rhombohedral MgCo2BiO6 in R3, neutral missing Bi atom, 40-atom cell by GGA-PBEsol => electronic DOS in a window of about ±0.4 eV centered on the Fermi energy 0.512 states/eV per atom, electron spin polarization in an energy window around EF -18.62 %, total spin magnetic moment of the cell 2.342 Bohr magnetons, maximum spin magnetic moment on a single atom 0.326 Bohr magnetons